Calculated properties

We ran r²SCAN+rVV10 on the reaction SiH3Cl(g) → SiH3* + Cl* (dissociative adsorption) at the two atoms of one dimer (bare Si and bare Si) on otherwise Cl-covered Si(001)-2×1 (2.36 nm² cell) and found that its zero-point correction to the activation barrier (from the adsorbed state) is -0.01 eV, its zero-point correction to the transition-state energy (relative to the separated reactants) is 0.02 eV, its zero-point correction to the adsorption energy before reaction is 0.03 eV and its zero-point correction to the reaction energy (from the separated reactants to the product) is 0.03 eV. When the etch step (*O)3SiH + HF(g) → (*O)3SiF + H2(g) (HF replacing H) on α-cristobalite SiO2(101) with 4.9 single silanols per nm² (1.63 nm² cell) is calculated with r²SCAN+rVV10, the zero-point correction to the activation barrier (from the adsorbed state) is -0.09 eV, the zero-point correction to the transition-state energy (relative to the separated reactants) is -0.01 eV, the zero-point correction to the adsorption energy before reaction is 0.08 eV and the zero-point correction to the reaction energy (from the separated reactants to the separated products) is -0.14 eV.